* defect chalcopyrite Ga2HgSe4: r2SCAN+rVV10 m_n* parallel to the (001) plane 0.13 m_0, electron mass parallel to the c-axis 0.22 m_0
* C16H16N2O4Zn (P2/c): r2SCAN+rVV10 C44 6.6 GPa, C55 3.9 GPa, C66 4.1 GPa, C15 -1.4 GPa, C25 0.7 GPa, C35 -2.5 GPa
* Cl (Cmce): r2SCAN+rVV10 ⟨q_Bader⟩(Cl) 0.00 e
* Mg4GaSn (P4/mmm): r²SCAN distance between the nearest magnesium and gallium atoms 2.81 Å, distance between the nearest magnesium and tin atoms 2.92 Å